When Ta3AlC2 (P63/mmc) (+2.4% biaxial strain in the (0001) plane) is calculated with PBEsol, the DOS near E_F (about ±0.4 eV) is 0.273 states/eV per atom, the total energy per atom referenced to zero strain is 21.22 meV/atom and the average of the two in-plane principal stresses (tension taken as positive) is 9.800 GPa. We ran r²SCAN on W3ReSe8 (P-6m2) (at 6 GPa) (remark: doubtful: the average over energy may be far from the value at the Fermi level itself, and can even change the other way) and found that its DOS near E_F (about ±0.4 eV) is 0.226 states/eV per atom. We ran PBE on ZrTi2N3 (P-3m1) (P-3m1 order with 17% unlike pairs) and found that its DOS near E_F (about ±0.4 eV) is 0.376 states/eV per atom. We ran PBEsol on AgCu2In (P3m1) (remark: doubtful) and found that its DOS near E_F (about ±0.4 eV) is 0.257 states/eV per atom. We ran PBE on Fe2IrPd (P4/mmm) (remark: doubtful: the average over energy may be far from the value at the Fermi level itself, and can even change the other way) and found that its DOS near E_F (about ±0.4 eV) is 0.814 states/eV per atom. We ran PBEsol on AsInP2 (Cm) and found that its DOS near E_F (about ±0.4 eV) is 0.120 states/eV per atom. We ran BLYP on ZrCo6Si6 (P6/mmm) and found that its DOS near E_F (about ±0.4 eV) is 0.667 states/eV per atom. We ran PBE on KMnH3 (Pm-3m) (spins alternating (001) planes) (remark: doubtful) and found that its DOS near E_F (about ±0.4 eV) is 0.251 states/eV per atom.